DFT results

transition-state theory on optB88-vdW//r2SCAN+rVV10 (no better than guessing on published processes) gives the initial uptake of tetrakis(tert-butoxo)hafnium after the inhibitor (dimethylamino)trimethylsilane (100 Pa; a full layer wherever it stays) on bare Ru(0001) vs. a-HfO2 (6.7 OH/nm²) (at 10 Pa precursor) (remark: r2SCAN+rVV10 missed its lab check on sticking probabilities; first steps on ideal surfaces, not a film's selectivity; one patch of a glass that a learned potential made; this approach missed its lab check on selectivity; uptake on HfO2 is rough; uptake on Ru(0001) may be too high) a log10 of the Ru(0001)/HfO2 uptake rate ratio at 150 °C of 0.7 and a log10 of the Ru(0001)/HfO2 uptake rate ratio at 250 °C of 1.1.